Simulation summary

Formula	Case	Theory	Energy of the highest occupied state referenced to the atom-side vacuum level [eV]	Lowest unoccupied molecular orbital (LUMO) energy with respect to the vacuum on the atom's side of the sheet [eV]
lone Sb atom on free-standing trigonal-prismatic (1H) monolayer MoS2 with two O replacing the stacked S pair of one column	where it lands, in a periodic sheet of 81 atoms	HSE06+rVV10 on r²SCAN+rVV10 geometries	-5.64	-4.36